PBEsol+DMFT run on bcc V, -1% isotropic strain within the (111) plane finished: largest screened d-shell local moment in the paramagnetic phase = 0.314 μB, largest unscreened (instantaneous) d-shell local moment = 1.926 μB, quasiparticle mass enhancement factor m*/m_b = 1.340
PBEsol+DMFT run on BaCrV2O8 in P-3m1 finished: largest screened d-shell local moment in the paramagnetic phase = 1.901 μB, largest unscreened (instantaneous) d-shell local moment = 2.271 μB
PBEsol+DMFT run on MnRuSi in #8 finished: largest screened d-shell local moment in the paramagnetic phase = 2.643 μB, largest unscreened (instantaneous) d-shell local moment = 2.997 μB
PBEsol+DMFT run on NbAl6 in C2/m, +0.8% uniaxial strain along [001] finished: largest screened d-shell local moment in the paramagnetic phase = 0.091 μB, largest unscreened (instantaneous) d-shell local moment = 1.736 μB, quasiparticle mass enhancement factor m*/m_b = 1.038
PBEsol+DMFT run on Ta2NiAs in #11 finished: largest screened d-shell local moment in the paramagnetic phase = 0.050 μB, largest unscreened (instantaneous) d-shell local moment = 1.029 μB, quasiparticle mass enhancement factor m*/m_b = 1.093
PBEsol+DMFT run on L10 PdFe in #123 (remark: not the ground state) finished: largest screened d-shell local moment in the paramagnetic phase = 2.711 μB, largest unscreened (instantaneous) d-shell local moment = 2.876 μB
PBEsol+DMFT run on Ta5Nb in #164 finished: largest screened d-shell local moment in the paramagnetic phase = 0.137 μB, largest unscreened (instantaneous) d-shell local moment = 1.732 μB, quasiparticle mass enhancement factor m*/m_b = 1.020
PBEsol+DMFT run on Ba3Ta2CrO9 in P-3m1, -1% uniaxial strain along [0001] finished: largest screened d-shell local moment in the paramagnetic phase = 2.773 μB, largest unscreened (instantaneous) d-shell local moment = 2.935 μB
PBEsol+DMFT run on RbCoGaF6 in #163 finished: largest screened d-shell local moment in the paramagnetic phase = 2.928 μB, largest unscreened (instantaneous) d-shell local moment = 2.940 μB
PBEsol+DMFT run on La3Ni2N3P2 in #139 finished: largest screened d-shell local moment in the paramagnetic phase = 0.019 μB, largest unscreened (instantaneous) d-shell local moment = 0.782 μB, quasiparticle mass enhancement factor m*/m_b = 1.027
PBEsol+DMFT run on Cs2KMoBrCl5 in #107 finished: largest screened d-shell local moment in the paramagnetic phase = 2.836 μB, largest unscreened (instantaneous) d-shell local moment = 3.020 μB
PBEsol+DMFT run on GdMnRuSi2 in #119 finished: largest screened d-shell local moment in the paramagnetic phase = 2.488 μB, largest unscreened (instantaneous) d-shell local moment = 2.904 μB
PBEsol+DMFT run on CrPdNi6 in P4/mmm finished: largest screened d-shell local moment in the paramagnetic phase = 1.408 μB, largest unscreened (instantaneous) d-shell local moment = 2.501 μB, quasiparticle mass enhancement factor m*/m_b = 1.969
PBEsol+DMFT run on MgTaRh2 in #123 finished: largest screened d-shell local moment in the paramagnetic phase = 0.071 μB, largest unscreened (instantaneous) d-shell local moment = 1.161 μB, quasiparticle mass enhancement factor m*/m_b = 1.063
PBEsol+DMFT run on ordered Mg0.5Zn0.5NbPt2 in #166 finished: largest screened d-shell local moment in the paramagnetic phase = 0.148 μB, largest unscreened (instantaneous) d-shell local moment = 1.730 μB, quasiparticle mass enhancement factor m*/m_b = 1.087
PBEsol+DMFT run on VCd3 in Pm-3m (remark: not the ground state) finished: largest screened d-shell local moment in the paramagnetic phase = 3.864 μB, largest unscreened (instantaneous) d-shell local moment = 4.008 μB
PBEsol+DMFT run on W2CrSe4Te2 in #156, 8 GPa finished: largest screened d-shell local moment in the paramagnetic phase = 0.087 μB, largest unscreened (instantaneous) d-shell local moment = 2.056 μB
PBEsol+DMFT run on Ni2FeGaN in P4/mmm finished: largest screened d-shell local moment in the paramagnetic phase = 1.647 μB, largest unscreened (instantaneous) d-shell local moment = 2.231 μB
PBEsol+DMFT run on Co3Pt5 in P4/mmm finished: largest screened d-shell local moment in the paramagnetic phase = 1.317 μB, largest unscreened (instantaneous) d-shell local moment = 1.809 μB, quasiparticle mass enhancement factor m*/m_b = 2.554
PBEsol+DMFT run on MgCu2F6 in #162 finished: largest screened d-shell local moment in the paramagnetic phase = 0.961 μB, largest unscreened (instantaneous) d-shell local moment = 0.981 μB
PBEsol+DMFT run on cubic Nb3Sn finished: largest screened d-shell local moment in the paramagnetic phase = 0.165 μB, largest unscreened (instantaneous) d-shell local moment = 1.747 μB, quasiparticle mass enhancement factor m*/m_b = 1.134
PBEsol+DMFT run on MnPt2Al4 in #166 finished: largest screened d-shell local moment in the paramagnetic phase = 2.222 μB, largest unscreened (instantaneous) d-shell local moment = 2.716 μB
PBEsol+DMFT run on VSeS in #166, lattice fixed to that of TaSeS finished: largest screened d-shell local moment in the paramagnetic phase = 0.697 μB, largest unscreened (instantaneous) d-shell local moment = 1.933 μB, quasiparticle mass enhancement factor m*/m_b = 1.632
PBEsol+DMFT run on MoAu5 in #10, -1.6% isotropic strain within the (001) plane finished: largest screened d-shell local moment in the paramagnetic phase = 2.055 μB, largest unscreened (instantaneous) d-shell local moment = 2.669 μB
PBEsol+DMFT run on C20H12N4NiS8 in #2 finished: largest screened d-shell local moment in the paramagnetic phase = 0.260 μB, largest unscreened (instantaneous) d-shell local moment = 1.015 μB, quasiparticle mass enhancement factor m*/m_b = 1.156
PBEsol+DMFT run on FeRhCu in #129, lattice fixed to that of FeRhPd finished: largest screened d-shell local moment in the paramagnetic phase = 2.466 μB, largest unscreened (instantaneous) d-shell local moment = 2.736 μB
PBEsol+DMFT run on B20 CrGe in P213, +1.5% uniaxial strain along [111] finished: largest screened d-shell local moment in the paramagnetic phase = 0.981 μB, largest unscreened (instantaneous) d-shell local moment = 2.227 μB, quasiparticle mass enhancement factor m*/m_b = 2.001
PBEsol+DMFT run on Fe3Ge in #221, +3% isotropic strain within the (001) plane finished: largest screened d-shell local moment in the paramagnetic phase = 2.100 μB, largest unscreened (instantaneous) d-shell local moment = 2.474 μB
PBEsol+DMFT run on ZrMo6P4 in #187, lattice fixed to that of ZrFe6P4 finished: largest screened d-shell local moment in the paramagnetic phase = 0.154 μB, largest unscreened (instantaneous) d-shell local moment = 1.693 μB, quasiparticle mass enhancement factor m*/m_b = 1.125
PBEsol+DMFT run on CrSn in #198, lattice fixed to that of CrGe finished: largest screened d-shell local moment in the paramagnetic phase = 0.816 μB, largest unscreened (instantaneous) d-shell local moment = 2.113 μB, quasiparticle mass enhancement factor m*/m_b = 1.888
PBEsol+DMFT run on PdInF6 in #2, uniaxial strain ε = -2.4% along [100] finished: largest screened d-shell local moment in the paramagnetic phase = 0.894 μB, largest unscreened (instantaneous) d-shell local moment = 1.153 μB
PBEsol+DMFT run on Fe2Ni3Cu in P4/mmm finished: largest screened d-shell local moment in the paramagnetic phase = 2.089 μB, largest unscreened (instantaneous) d-shell local moment = 2.506 μB